the stannite Cu2HgGeS4 (101) surface (top layer half a layer of Hg, then S) was studied in r2SCAN, where its outer atoms move out from slab middle (Hg) equals -0.94 Å.
Within r2SCAN, the (10-11) surface of Sr2Zn2Sb2O [P63/mmc] (ending in half a plane of SrZn2 over O) is found to have a surface energy of 0.78 J/m2.